DFT results

Task: estimate the HISS result for Ru on In's site in bixbyite In2O3 (space group Ia-3) (on the In site with 6 O neighbours at a mean 2.18 Å, net spin 3 μB at charge +2 and 2 μB at charge +1) (remark: the host also self-traps holes; such barriers missed their lab check, and real ones can be far lower).
Answer: ΔE_b for hole capture, q = +1 (classical, from potential energy curves along the configuration coordinate) 0.17 eV and Marcus barrier for valence-band hole capture by the +1 charge state 0.15 eV

Task: estimate the PBEsol on HSE06 geometries result for the Pd_Ga defect in hexagonal gallium mononitride (charge +1, spin 1, about C3v symmetry, nucleus: Pd with 4 N at 1.97 to 2.06 Å, part of the defect and with the most spin) (remark: transition-metal guests' couplings missed their lab check; the orbital term is left out, and may be large).
Answer: ¹⁰⁵Pd axial hyperfine constant b (with A∥ = a + 2b) 17.6 MHz

Task: estimate the HISS result for the Co_La defect in A-lanthanum sesquioxide (net spin 3 μB at charge -1 and 2 μB at charge -2, in a metastable form at charge -1) (remark: it has rearranged away from the named sites; such values missed their lab check).
Answer: vertical emission energy for radiative capture of an electron by the defect in charge state -1 0.30 eV and vertical defect-to-conduction-band transition energy, initial charge -2 2.91 eV

Task: estimate the harmonic transition-state theory on rev-vdW-DF2 result for the reaction MoO2(acac)2* → MoO(acac)2* + O* on Mo(110) precovered with 9.1 CO per nm² (1.75 nm² cell, acac: acetylacetonate) (remark: this method missed its lab check on clean surfaces' barriers; the barrier may be too high, as the path starts above the reactants' lowest state; may be too fast, as any rise to the separated fragments isn't counted).
Answer: log10(k_f/s⁻¹) at 200 °C 5.2, log10(k_f/s⁻¹) at 300 °C 6.3, log10(k_f/s⁻¹) at 400 °C 7.1 and log10 of the reactive sticking coefficient at 300 °C, neglecting site blocking by the layer 0.0

Q: What does RPBE on r²SCAN geometries give for the Crᵢ defect in AlTi₂C (space group P6₃/mmc) (remark: not checked against measurements)?
A: The E_sol(Cr) vs. bulk Cr is 2.10 eV.

Task: estimate the r²SCAN+rVV10 with HSE06 band edges result for the Auᵢ defect in 1T-hafnium(IV) sulfide (space group P-3m1) (remark: a lower state may be missing; a charge may not be stable; such peaks were too low in GaN).
Answer: emission peak energy for radiative electron capture in charge state +2 0.97 eV

Task: estimate the DD-r²SCAN + one-dimensional multiphonon theory with HSE06 coupling result for the Au_Hf defect in ordered Hf₀.₅Zr₀.₅O₂ (space group Pc) (net spin 1 μB at charge 0 and 0 μB at charge -1) (remark: the host also self-traps holes; near or past the s-wave limit, so it only shows fast capture; depends on where the coupling is taken; such values missed their lab check badly, and real capture can be far faster).
Answer: hole-capture cross section of the -1 charge state at room temperature, direct multiphonon process 7.7e-15 cm²

Q: What does HSE06 + one-dimensional multiphonon theory give for Au_Si–Liᵢ in elemental silicon-I (net spin 2 μB at charge 0 and 1 μB at charge -1) (remark: the spin is unsure; the carrier changes its orbital on the way; from an extrapolated curve; other routes probably dominate; such values missed their lab check badly, and real capture can be far faster)?
A: The hole-capture cross section of the -1 charge state at room temperature, direct multiphonon process is 3.7e-24 cm², the hole-capture cross section of the -1 charge state at 450 K, direct multiphonon process is 9.7e-22 cm² and the hole capture coefficient C_p at room temperature by direct multiphonon capture, initial charge state -1 is 5.7e-17 cm³/s.

Q: What does r²SCAN ΔSCF give for the O atom (of those within 4 Å) whose 1s level changes most at an O vacancy holding two H (charge 0) in amorphous In-Ga-Zn-O (In:Ga:Zn = 1:2:1) (remark: not checked against measurements; a learned potential made the glass; some sites include a lasting rearrangement of the glass)?
A: The average O 1s binding energy shift of 8 sites with respect to the O average in the defect-free film is -0.34 eV, the lowest of 8 site-resolved oxygen 1s binding-energy shifts, with the oxygen mean in the defect-free film taken as zero is -0.78 eV, the O 1s chemical shift with respect to the average O 1s binding energy in the defect-free film, highest of 8 sites is 0.27 eV and the 1-sigma scatter of the oxygen 1s core-electron binding energy shift (ΔCEBE) across 8 sites is 0.40 eV.

Q: What does DFT-r2SCAN give for an O atom (bonded to 1 In and 2 Ga; 3.24 Å from the defect) at an O vacancy (charge 0; the missing O was bonded to 2 Ga and 1 Zn; nearest metals Ga at 1.5 Å, Ga at 1.6 Å, Zn at 2.2 Å, Zn at 3.6 Å and Zn at 3.6 Å) in amorphous In-Ga-Zn-O (In:Ga:Zn = 1:4:1) (remark: not checked against measurements; a learned potential made the glass; with the core hole its sign may differ)?
A: The O 1s binding energy shift in the initial-state approximation, relative to the O mean in the pristine film is 0.12 eV and the initial-state chemical shift of the O 1s XPS binding energy from the same atom's defect-free value is 0.02 eV.

Q: What does DFT-HSE06 give for the Kᵢ defect in rhombohedral lanthanum aluminium oxide (space group R-3c) (in the lowest form on its migration path) (remark: rough, as the host's stress is far from linear; a rival form or path lies close; not checked against measurements)?
A: The relaxation volume (charge state +1, electron reservoir at the VBM) is 26.6 Å³ and the relaxation volume ΔV_rel of the +1 charge state, Fermi energy at the conduction band edge is 25.1 Å³.

Task: estimate the ωB97X-D3(BJ) result for the gas-phase abstraction Ta((CH3)3CN)(N(CH3)2)3 + OH → Ta(CH3C(CH2)(CH3)N)(N(CH3)2)3 + H2O.
Answer: C–H interatomic distance for the bond that reacts in the first reactant 1.10 Å, first-reactant Mayer bond order for the C–H bond that undergoes reaction 0.96, Ta Hirshfeld charge (first reactant) 0.67 e and Hirshfeld (stockholder) charge on the carbon atom at the site of reaction in the first reactant -0.12 e

Q: What does BEEF-vdW on rev-vdW-DF2 geometries give for an ordered monolayer of the phosphonic acid C4H11O3P (R-PO(OH)2 → RPO3H* + H*, R = butyl, H* on a surface anion) on clean rutile GeO₂(110) slab (remark: this kind of calculation missed its lab check; sensitive to the slab's thickness; at one density or more, not every molecule is bonded to the surface; at one density or more, protons moved, so the layer isn't quite the equation's product; at one density or more, a proton has passed between the heads, so the equation gives their average form)?
A: The most favourable monolayer density in terms of energy per molecule (of 2.8, 3.74 and 4.2) is 2.80 molecules/nm².

Q: What does DD-PBE0 on HSE06 geometries give for Sn_Ga–V_Ga in beta-gallium sesquioxide (charge -1, spin 1/2, on the Ga site with 4 O at a mean 1.84 Å and the Ga site with 4 O at a mean 1.84 Å, about Cs symmetry, nucleus: O with 2 Ga at 1.98 to 1.99 Å, with the most spin) (remark: this charge is never the stable one)?
A: The ¹⁷O isotropic hyperfine coupling constant is -47.2 MHz, the ¹⁷O anisotropic hfi parameter (A∥ − a)/2 is -136 MHz, the oxygen-17 quadrupole coupling constant (QCC) is -14.8 MHz and the atomic spin population (Voronoi partitioning) is 0.938 electrons.

Task: estimate the rev-vdW-DF2//r²SCAN+rVV10 result for the reaction O(surface) + H2S(g) → S(surface) + H2O(g) on initially bare tetragonal SrTiO3(001), TiO2-ended, after replacing 14.9 O per nm² by S (1.21 nm² cell) (remark: not checked against measurements; a rebuilt layer, which a real surface needn't reach).
Answer: average ΔE of reaction over the coverage range from zero to the present coverage 0.23 eV and coverage-averaged reaction energy, 9.9 nm⁻² → this coverage 0.39 eV

Q: What does ωB97M-V/SMD//B3LYP-D4 give for the third intermediate in the aqueous cleavage of the Ge-Ge bond of Ge(OH)2F-GeH3 (a cluster model of germanium) by OH⁻ (3 further explicit waters, etchant at 1 mol/L, associative path; at this point: with the bond broken and a new group on the center)?
A: The intrinsic atomic orbital (IAO) charge on the Ge center is 1.78 e and the IAO charge q(Ge) of the leaving atom is -0.36 e.